DFT results

[r²SCAN + spin-orbit coupling] Ca₂ZrSi₄O₁₂ (P2₁/m): valence spin splitting = 0.00 meV, valence spin splitting coefficient α = 0.00 eV Å, conduction spin splitting = 0.00 meV, conduction spin splitting coefficient α = 0.00 eV Å
[r²SCAN + spin-orbit coupling] Cs₂Ga₃(As₃O₁₀)(AsO₄)₂ (C2/c): valence spin splitting = 0.00 meV, valence spin splitting coefficient α = 0.00 eV Å, conduction spin splitting = 0.00 meV, conduction spin splitting coefficient α = 0.00 eV Å
[r²SCAN + spin-orbit coupling] Cs₁₁Tl₆Cl₂₉ (C2/m): valence spin splitting = 0.00 meV, valence spin splitting coefficient α = 0.00 eV Å, conduction spin splitting = 0.00 meV, conduction spin splitting coefficient α = 0.00 eV Å
[r²SCAN + spin-orbit coupling] C9H20Cl4N4O2Si (P21): valence spin splitting = 0.00 meV, conduction spin splitting = 0.00 meV
[r²SCAN + spin-orbit coupling] AuScTe₂ (P2₁/c): valence spin splitting = 0.00 meV, valence spin splitting coefficient α = 0.00 eV Å, conduction spin splitting = 0.00 meV, conduction spin splitting coefficient α = 0.00 eV Å
[r²SCAN + spin-orbit coupling] C₅H₈O₃S₂ (P2₁/c): valence spin splitting = 0.00 meV, valence spin splitting coefficient α = 0.00 eV Å, conduction spin splitting = 0.00 meV, conduction spin splitting coefficient α = 0.00 eV Å
[r²SCAN + spin-orbit coupling] Ti₂O(PO₄)₂·2H₂O (P-1): valence spin splitting = 0.00 meV, valence spin splitting coefficient α = 0.00 eV Å, conduction spin splitting = 0.00 meV, conduction spin splitting coefficient α = 0.00 eV Å
[r²SCAN + spin-orbit coupling] Ag₆Si₂O₇ (C2/m): valence spin splitting = 0.00 meV, valence spin splitting coefficient α = 0.00 eV Å, conduction spin splitting = 0.00 meV, conduction spin splitting coefficient α = 0.00 eV Å
[r²SCAN + spin-orbit coupling] Rb₃Tl₂Cl₃F₂ (I4/mmm): valence spin splitting = 0.00 meV, valence spin splitting coefficient α = 0.00 eV Å, conduction spin splitting = 0.00 meV, conduction spin splitting coefficient α = 0.00 eV Å
[r²SCAN + spin-orbit coupling] RbK₂Tl₃Br₆ (C2/m): valence spin splitting = 0.00 meV, valence spin splitting coefficient α = 0.00 eV Å, conduction spin splitting = 0.00 meV, conduction spin splitting coefficient α = 0.00 eV Å
[r²SCAN + spin-orbit coupling] Na₅YW₄O₁₆ (I4₁/a): valence spin splitting = 0.00 meV, valence spin splitting coefficient α = 0.00 eV Å, conduction spin splitting = 0.00 meV, conduction spin splitting coefficient α = 0.00 eV Å
[r²SCAN + spin-orbit coupling] Bi₂CdF₁₂ (P-1): valence spin splitting = 0.00 meV, valence spin splitting coefficient α = 0.00 eV Å, conduction spin splitting = 0.00 meV, conduction spin splitting coefficient α = 0.00 eV Å
[r²SCAN + spin-orbit coupling] Ag₃TaSe₂S₂ (Cmm2): valence spin splitting = 5 meV, valence spin splitting coefficient α = 0.17 eV Å, conduction spin splitting = 0.00 meV
[r²SCAN + spin-orbit coupling] BaSiS₃ (C2/c): valence spin splitting = 0.00 meV, valence spin splitting coefficient α = 0.00 eV Å, conduction spin splitting = 0.00 meV, conduction spin splitting coefficient α = 0.00 eV Å
[r²SCAN + spin-orbit coupling] Rb₃ScCl₆ (Fm-3m): valence spin splitting = 0.00 meV, valence spin splitting coefficient α = 0.00 eV Å, conduction spin splitting = 0.00 meV, conduction spin splitting coefficient α = 0.00 eV Å
[r²SCAN + spin-orbit coupling] SrZn(CN₂)₂ (Cmcm): valence spin splitting = 0.00 meV, valence spin splitting coefficient α = 0.00 eV Å, conduction spin splitting = 0.00 meV, conduction spin splitting coefficient α = 0.00 eV Å